Calculated properties

crystal, method, remark, result
"amorphous B–Al–Ba–O (17.5 at.% B, 16.2 at.% Al, 7.9 at.% Ba and 58.4 at.% O)", r2SCAN+rVV10, a learned potential made the glass, mean Z*_Al 2.64 e; mean Z*_B 2.07 e; mean Z*_Ba 2.61 e; mean Z*_O -1.70 e
"amorphous Si–Y–O–N (36.3 at.% Si, 2.3 at.% Y, 31.9 at.% O and 29.5 at.% N)", r2SCAN+rVV10, a learned potential made the glass, mean Z*_N -2.23 e; mean Z*_O -1.87 e; mean Z*_Si 3.22 e; mean Z*_Y 3.53 e
"amorphous Al–Hf–Y–O (25.2 at.% Al, 9.2 at.% Hf, 3.8 at.% Y and 61.8 at.% O)", r2SCAN+rVV10, a learned potential made the glass, mean Z*_Al 2.82 e; mean Z*_Hf 4.56 e; mean Z*_O -2.05 e; mean Z*_Y 3.70 e
"amorphous SiN:H (69 at.% Si, 11 at.% N and 20 at.% H, mass density 2.355 g cm⁻³)", r2SCAN+rVV10, a learned potential made the glass, mean Z*_H -0.63 e; mean Z*_N -3.35 e; mean Z*_Si 0.73 e
"amorphous In–Sn–Zn–Si–O (20.8 at.% In, 9.3 at.% Sn, 5.4 at.% Zn, 3.1 at.% Si and 61.4 at.% O)", r2SCAN+rVV10, a learned potential made the glass, mean Z*_In 3.27 e; mean Z*_O -2.07 e; mean Z*_Si 3.31 e; mean Z*_Sn 3.98 e; mean Z*_Zn 2.16 e
"amorphous Pb–O–Bi–Si (20.5 at.% Pb, 57.5 at.% O, 13.8 at.% Bi and 8.1 at.% Si)", r2SCAN+rVV10, a learned potential made the glass; the cells have voids, mean Z*_Bi 3.58 e; mean Z*_O -2.32 e; mean Z*_Pb 2.76 e; mean Z*_Si 3.38 e
amorphous Si42Al23Zr23B12 oxide, r2SCAN+rVV10, a learned potential made the glass, mean Z*_Al 2.81 e; mean Z*_B 2.20 e; mean Z*_O -1.81 e; mean Z*_Si 3.29 e; mean Z*_Zr 4.43 e
amorphous N55Si45 at 3.016 g/cm³, r2SCAN+rVV10, a learned potential made the glass, mean Z*_N -2.59 e; mean Z*_Si 3.16 e
"amorphous B–Al–O–N (26.9 at.% B, 15.8 at.% Al, 43.5 at.% O and 13.7 at.% N)", r2SCAN+rVV10, a learned potential made the glass, mean Z*_Al 2.79 e; mean Z*_B 2.14 e; mean Z*_N -1.97 e; mean Z*_O -1.72 e
"amorphous Hf–Ti–Al–O (17 at.% Hf, 10 at.% Ti, 7.6 at.% Al and 65.4 at.% O)", r2SCAN+rVV10, a learned potential made the glass, mean Z*_Al 3.14 e; mean Z*_Hf 5.07 e; mean Z*_O -2.40 e; mean Z*_Ti 4.71 e
amorphous AsTeSe (atomic ratio As:Te:Se = 26:28:46), r2SCAN+rVV10, a learned potential made the glass, mean Z*_As 1.93 e; mean Z*_Se -1.27 e; mean Z*_Te 0.33 e
"amorphous Si–Al–B–O–N (28.2 at.% Si, 5.1 at.% Al, 2.9 at.% B, 54.9 at.% O and 8.9 at.% N)", r2SCAN+rVV10, a learned potential made the glass, mean Z*_Al 2.65 e; mean Z*_B 2.22 e; mean Z*_N -1.96 e; mean Z*_O -1.67 e; mean Z*_Si 3.19 e
amorphous Ta60Nb30Y10 oxide, r2SCAN+rVV10, a learned potential made the glass, mean Z*_Nb 5.95 e; mean Z*_O -2.45 e; mean Z*_Ta 6.19 e; mean Z*_Y 4.26 e
"amorphous Zn–In–W–O (24.6 at.% Zn, 9.8 at.% In, 6.6 at.% W and 59 at.% O)", r2SCAN+rVV10, a learned potential made the glass, mean Z*_In 3.35 e; mean Z*_O -2.15 e; mean Z*_W 5.95 e; mean Z*_Zn 2.21 e
amorphous Hf61La39 oxynitride with 39% N, r2SCAN+rVV10, a learned potential made the glass, mean Z*_Hf 4.47 e; mean Z*_La 4.25 e; mean Z*_N -3.22 e; mean Z*_O -2.71 e
amorphous Hf36Nb29Y29Si6 oxide, r2SCAN+rVV10, a learned potential made the glass, mean Z*_Hf 5.08 e; mean Z*_Nb 5.74 e; mean Z*_O -2.44 e; mean Z*_Si 3.52 e; mean Z*_Y 3.99 e
"amorphous Si–Ca–O–N (32.9 at.% Si, 8.2 at.% Ca, 28.2 at.% O and 30.6 at.% N)", r2SCAN+rVV10, a learned potential made the glass, mean Z*_Ca 2.43 e; mean Z*_N -2.27 e; mean Z*_O -1.93 e; mean Z*_Si 3.15 e
"amorphous BN:H (49 at.% B, 21 at.% N and 30 at.% H, mass density 2.272 g cm⁻³)", r2SCAN+rVV10, a learned potential made the glass, mean Z*_B 0.84 e; mean Z*_H -0.02 e; mean Z*_N -1.99 e
"amorphous In–W–O (34 at.% In, 3.8 at.% W and 62.3 at.% O)", r2SCAN+rVV10, a learned potential made the glass, mean Z*_In 3.33 e; mean Z*_O -2.16 e; mean Z*_W 5.79 e
amorphous Y76Zr17Si7 oxide, r2SCAN+rVV10, a learned potential made the glass, mean Z*_O -2.40 e; mean Z*_Si 3.23 e; mean Z*_Y 3.75 e; mean Z*_Zr 4.74 e
amorphous Bi53Pb28Al19 oxide, r2SCAN+rVV10, a learned potential made the glass, mean Z*_Al 2.79 e; mean Z*_Bi 3.76 e; mean Z*_O -2.44 e; mean Z*_Pb 2.82 e
"amorphous Ta–Ba–O (25.8 at.% Ta, 4.9 at.% Ba and 69.3 at.% O)", r2SCAN+rVV10, a learned potential made the glass, mean Z*_Ba 2.89 e; mean Z*_O -2.39 e; mean Z*_Ta 5.87 e
"amorphous Si–Al–O–N (22.6 at.% Si, 16.3 at.% Al, 44 at.% O and 17.1 at.% N)", r2SCAN+rVV10, a learned potential made the glass, mean Z*_Al 2.78 e; mean Z*_N -2.16 e; mean Z*_O -1.84 e; mean Z*_Si 3.21 e
"amorphous Al–Si–Hf–O (19 at.% Al, 12.8 at.% Si, 4.7 at.% Hf and 63.5 at.% O)", r2SCAN+rVV10, a learned potential made the glass, mean Z*_Al 2.80 e; mean Z*_Hf 4.34 e; mean Z*_O -1.82 e; mean Z*_Si 3.25 e
"amorphous Si–Mg–O–N (39.3 at.% Si, 3 at.% Mg, 10.4 at.% O and 47.4 at.% N)", r2SCAN+rVV10, a learned potential made the glass, mean Z*_Mg 2.14 e; mean Z*_N -2.39 e; mean Z*_O -1.99 e; mean Z*_Si 3.24 e
"amorphous Si–Y–B–O (24.6 at.% Si, 5.6 at.% Y, 4.9 at.% B and 64.9 at.% O)", r2SCAN+rVV10, a learned potential made the glass, mean Z*_B 2.19 e; mean Z*_O -1.69 e; mean Z*_Si 3.24 e; mean Z*_Y 3.49 e
"amorphous La–Sc–Ti–Zr–O (13.7 at.% La, 8.9 at.% Sc, 8.5 at.% Ti, 5.9 at.% Zr and 62.9 at.% O)", r2SCAN+rVV10, a learned potential made the glass, mean Z*_La 4.24 e; mean Z*_O -2.53 e; mean Z*_Sc 3.78 e; mean Z*_Ti 4.44 e; mean Z*_Zr 5.03 e
amorphous Hf48Nb22La20Ba10 oxide, r2SCAN+rVV10, a learned potential made the glass, mean Z*_Ba 2.90 e; mean Z*_Hf 4.90 e; mean Z*_La 4.30 e; mean Z*_Nb 5.39 e; mean Z*_O -2.45 e
amorphous AsSb2Te2, r2SCAN+rVV10, a learned potential made the glass, mean Z*_As -0.46 e; mean Z*_Sb 2.55 e; mean Z*_Te -2.33 e
amorphous AsSbTe (atomic ratio As:Sb:Te = 37:22:41), r2SCAN+rVV10, a learned potential made the glass, mean Z*_As 0.24 e; mean Z*_Sb 2.74 e; mean Z*_Te -1.60 e
amorphous GeSiTeS (atomic ratio Ge:Si:Te:S = 19:30:14:37), r2SCAN+rVV10, a learned potential made the glass, mean Z*_Ge 1.05 e; mean Z*_S -1.65 e; mean Z*_Si 1.80 e; mean Z*_Te -1.01 e
"amorphous Ta–La–Al–O (24 at.% Ta, 4.3 at.% La, 2.1 at.% Al and 69.6 at.% O)", r2SCAN+rVV10, a learned potential made the glass, mean Z*_Al 3.26 e; mean Z*_La 4.46 e; mean Z*_O -2.37 e; mean Z*_Ta 5.77 e